Calculated properties

Calculations on GeBi₃SbTe₇ [P3m1, No. 156] (+1.2% biaxial strain in the (0001) plane) with GLLB-SC yield a direction-averaged hole mass m_h (harmonic mean) of 0.158 m_0.
Calculations on ordered Ga₀.₅Al₀.₅N [P3m1, No. 156] (-3% biaxial strain in the (0001) plane) with DFT-PBEsol yield a direction-averaged hole mass m_h (harmonic mean) of 0.656 m_0, a strain energy E_s of 28.90 meV atom⁻¹ and an average of the two in-plane principal stresses (tension taken as positive) of -14.79 GPa.
With DFT-PBEsol, we obtain for Mg₃Zn₄O₇ [Imm2, No. 44] (+1.5% shear strain between [010] and [100]) a direction-averaged hole mass m_h (harmonic mean) of 1.191 m_0, a strain energy E_s of 0.165 meV atom⁻¹ and a τ of 0.288 GPa.
Calculations on MgZn2O3 [Cm] (+1.2% biaxial strain in the (100) plane) with DFT (LDA) yield a direction-averaged hole mass m_h (harmonic mean) of 0.716 m_0.